compound, case, functional, remark, "minimum removal energy over the sites sampled, any ligands coming from the surface [eV]"
"initially clean, unterminated 4H-SiC(11-20) after adsorbing 3.7 nm⁻² of O", "removal of one surface atom as SiO(g), surface unit cell of 1.07 nm²", rev-vdW-DF2//r²SCAN+rVV10, "not checked against measurements; a lower structure may exist; a rebuilt layer, which a real surface needn't reach; an upper bound", 6.04
"palladium (111) surface, bare before adsorption, with 15.3 × 10¹⁴ Cl atoms/cm² adsorbed", "removal of one surface atom as PdCl2(g), surface unit cell of 0.79 nm²", RPBE//r²SCAN+rVV10, "not checked against measurements; a rebuilt layer, which a real surface needn't reach; an upper bound; its electronic state is in doubt; r2SCAN+rVV10's magnetism here may be an artefact", 1.82